Simulation summary

DFT-PBEsol predicts that the Au(001) surface (#225) (thickness t = 10.2 Å) has a density of states within about 0.2 eV of the Fermi level of 0.266 states/eV per atom.